Task: estimate the DFT-r2SCAN result for FeSiB (Cmcm).
Answer: formation energy 0.06 eV per atom

Q: What does r²SCAN+rVV10 give for SrCuBi (P63/mmc)?
A: The formation energy is -0.64 eV per atom.

Q: What does r²SCAN+rVV10 give for a neutral Te vacancy in NaBiTe2 (R-3m) (Te-rich)?
A: The formation energy is 2.18 eV.

Task: estimate the scattering in proportion to the density of states in r²SCAN with spin-orbit coupling result for InScTe3 (No. 36) (temperature: 300, doping: 20).
Answer: Seebeck coefficient with 10²⁰ electrons per cm³ at 300 K, with scattering in proportion to the density of states -141 μV/K and Seebeck coefficient with 10²⁰ holes per cm³ at 300 K, with scattering in proportion to the density of states 23 μV/K

Q: What does DFT-r2SCAN give for interstitial Be in Zr5Al3N (P63/mcm) (remark: in a cell of 18 atoms)?
A: The binding energy of one added Be atom is -1.28 eV and the volume that one added Be atom takes up is 8.8 Å³.

Q: What does r²SCAN+U give for CuI2O6(1 0 -1) (No. 4)?
A: The surface energy is 0.36 J/m².

Q: What does r²SCAN+rVV10 give for CuYSb2 (No. 129)?
A: The theoretical band gap is 0.00 eV.

Q: What does r²SCAN, against HSE06's band edges give for a lithium interstitial defect in Sn3GeO5 (No. 4)?
A: The defect's donor level, below the conduction-band bottom is 0.64 eV, the defect's acceptor level, above the valence-band top is 1.69 eV and the defect's deepest level, from the nearer band edge is 0.64 eV.

Q: What does DD-r²SCANH with spin-orbit coupling give for Hg3SeS2 (C2)?
A: The excess of the least direct gap over the band gap by DD-r2SCANH is 0.02 eV.

Task: estimate the DFT-r2SCAN result for FeTaB(20-21) (No. 189).
Answer: surface energy 3.39 J/m²

Q: What does DFT-r2SCAN give for a neutral vacancy on the nitrogen sublattice in NiCaBN (No. 129)?
A: The change of the net moment by a vacancy is 0.00 μB.

Task: estimate the r²SCAN+rVV10 result for Sn15Zn16RuSb16As16 (No. 1).
Answer: volume 27.6 Å³ per atom